formula  space group  case  functional  result
tetragonal ZrPt5As  P4/mmm  -  PBEsol  incompressibility 213 GPa
orthorhombic SiSSe  Ima2  at 4 GPa  GW (G0W0 from HSE06)  calculated band gap E_g 3.5 eV